The reaction [C6H5N]H* + SiH(NMe2)3 → [C6H5N]SiH(NMe2)2* + HNMe2 (SiH(NMe2)3 = tris(dimethylamino)silane) at a full inhibitor layer of aniline (bound by aniline → C6H6N* + ½ H2; 2.7 per nm²) on bare tungsten(110) (surface cell area 1.48 nm², p = 10 Pa) was studied in transition-state theory on rev-vdW-DF2//r2SCAN+rVV10 (remark: not checked against measurements; with estimated vibrations), where its log10 of the net rate per site in s⁻¹ at 150 °C, for this reaction in the absence of competing ones equals -19.9, its log10 of the net rate per site in s⁻¹ at 250 °C, for this reaction in the absence of competing ones equals -16.9 and its log10 of the net rate per site in s⁻¹ at 350 °C, for this reaction in the absence of competing ones equals -14.8.
The reaction O-[C3H9Si]* + HfCp(OMe)3 → O-Hf(C5H5)(OMe)2* + [C3H9Si]OMe (HfCp(OMe)3 = (cyclopentadienyl)trimethoxohafnium) at a full inhibitor layer of (dimethylamino)trimethylsilane (bound by SiMe3(NMe2) + H* → SiC3H9* + C2H7N; 2.5 per nm²) on amorphous HfO2 with 6.7 OH per nm² (1.19 nm² cell, gas at 10 Pa) was studied in transition-state theory on rev-vdW-DF2//r2SCAN+rVV10 (remark: not checked against measurements; from a constrained structure, not a true saddle; one patch of a glass that a learned potential made; the separated products may be too high; with estimated vibrations), where its log10 of the net rate per site in s⁻¹ at 150 °C, for this reaction in the absence of competing ones equals -15.2, its log10 of the net rate per site in s⁻¹ at 250 °C, for this reaction in the absence of competing ones equals -13.7 and its log10 of the net rate per site in s⁻¹ at 350 °C, for this reaction in the absence of competing ones equals -12.7.